Calculated properties

[AM05] SrScIn (P4/nmm) (remark: doubtful: it includes the strain energy of another functional's geometry): ΔHf = -0.34 eV atom⁻¹